Calculated properties

* Tl2GaGe2Si2BO12 (space group I-4), temperature: 100: Boltzmann equation in r2SCAN mean lattice thermal conductivity at 100 K by the Boltzmann equation in r2SCAN 0.97 W/(m K), lattice thermal conductivity in its worst direction at 100 K by the Boltzmann equation in r2SCAN 0.88 W/(m K), ratio of the best direction's lattice thermal conductivity to the worst's at 100 K by the Boltzmann equation in r2SCAN 1.16, mean width of the phonons, as a share of their frequency, at 100 K by the Boltzmann equation in r2SCAN 1.52 %, share of the lattice thermal conductivity that is tunnelling between modes at 100 K by the Boltzmann equation in r2SCAN 28.63 %
* ordered Cs<sub>2</sub>Hg<sub>1.5</sub>Zn<sub>1.5</sub>GeSe<sub>6</sub> (space group No. 5), temperature: 100: Boltzmann equation in r2SCAN mean lattice thermal conductivity at 100 K by the Boltzmann equation in r2SCAN 0.57 W/(m K), lattice thermal conductivity in its worst direction at 100 K by the Boltzmann equation in r2SCAN 0.41 W/(m K), ratio of the best direction's lattice thermal conductivity to the worst's at 100 K by the Boltzmann equation in r2SCAN 1.74, mean width of the phonons, as a share of their frequency, at 100 K by the Boltzmann equation in r2SCAN 1.68 %, share of the lattice thermal conductivity that is tunnelling between modes at 100 K by the Boltzmann equation in r2SCAN 16.47 %